compound & space group & system & method & remark & first (lowest) phonon-scattering resonance frequency, from phase shifts, whether sharp or broad [THz] \\
\hline
diamond (C) & - & B(i) center, charge state +1 & HSE06 (partly with r²SCAN force constants) + T-matrix & not checked against measurements; from a small supercell, whose images affect the defect strongly & 7.9 \\
wurtzite GaN & #186 & Gd(Ga) center, charge state q = 0 & HSE06 (partly with r²SCAN force constants) + T-matrix & not checked against measurements; from a small supercell, whose images affect the defect strongly & 2.6 \\
cubic In2O3 & - & As(O) center, net charge +3, off-centre As in the optimised geometry, akin to an interstitial with an adjacent vacancy & PBEsol (partly with r²SCAN force constants) + T-matrix & not checked against measurements; the defect's scattering is probably a little low; a charged defect's resonance can depend on the cell's size & 1.5 \\
ZnInGaO4 & R3m & Ta on Zn's site, ordered model, charge +3 & r²SCAN + T-matrix & not checked against measurements; the defect's scattering is probably a little low; a charged defect's resonance can depend on the cell's size; the real, disordered material conducts heat much less well & 1.9 \\
4H-SiC & P63mc & V on Si's site, 4H polytype, quasi-cubic (k) Si site, charge -1, 2 unpaired electrons & PBEsol (partly with r²SCAN force constants) + T-matrix & not checked against measurements; the defect's scattering is probably a little low; a charged defect's resonance can depend on the cell's size; leaves out scattering by the defect's spin or reorientation; from a small supercell, whose images affect the defect strongly; sensitive to a small gap between the defect's levels & 4.5 \\
α-Ga2O3 & R-3c & Zr on Ga's site, charge +1 & r²SCAN + T-matrix & not checked against measurements; the defect's scattering is probably a little low; a charged defect's resonance can depend on the cell's size & 4.1 \\
diamond cubic Si & - & Hf(Si) center, charge-neutral defect, Hf displaced from the lattice site after relaxation & r²SCAN + T-matrix & not checked against measurements & 1.2 \\
BN & #216 & Na(B) center, charge state -2 & PBEsol (partly with r²SCAN force constants) + T-matrix & not checked against measurements; the defect's scattering is probably a little low; a charged defect's resonance can depend on the cell's size & 7.6 \\
zinc-blende BP & - & Sn(B) center, charge state +1 & PBEsol (partly with r²SCAN force constants) + T-matrix & not checked against measurements; from a small supercell, whose images affect the defect strongly & 3.5 \\
zinc-blende GaAs & #216 & As vacancy, charge state +1 & HSE06 (partly with r²SCAN force constants) + T-matrix & not checked against measurements; the defect's scattering is probably a little low; a charged defect's resonance can depend on the cell's size; a lower structure may have been missed; this charge state may not be the stable one & 1.6 \\
zinc-blende Ge0.5Si0.5 & - & Zn(Si) center, ordered host, defect in charge state -2 & PBEsol (partly with r²SCAN force constants) + T-matrix & not checked against measurements; the real, disordered material conducts heat much less well & 2.1 \\
rutile GeO2 & - & C(O) center, charge state -1, 1 unpaired electron & PBEsol (partly with r²SCAN force constants) + T-matrix & not checked against measurements; the defect's scattering is probably a little low; a charged defect's resonance can depend on the cell's size; leaves out scattering by the defect's spin or reorientation & 5.8 \\
B3 AlP & - & Zr(Al) center, charge state +1 & HSE06 (partly with r²SCAN force constants) + T-matrix & not checked against measurements; the defect's scattering is probably a little low; a charged defect's resonance can depend on the cell's size; from a small supercell, whose images affect the defect strongly & 2.5 \\
Ge-I & - & S(Ge) center, charge state +1, 1 unpaired electron & r²SCAN + T-matrix & not checked against measurements; leaves out scattering by the defect's spin or reorientation; sensitive to a small gap between the defect's levels & 4.8 \\
wurtzite ZnO & - & As(Zn) center, charge state +3 & r²SCAN + T-matrix & not checked against measurements; the defect's scattering is probably a little low; a charged defect's resonance can depend on the cell's size & 2.3 \\
MgO & Fm-3m & interstitial Li, charge +1 & HSE06 (partly with r²SCAN force constants) + T-matrix & not checked against measurements; the defect's scattering is probably a little low; a charged defect's resonance can depend on the cell's size & 7.2 \\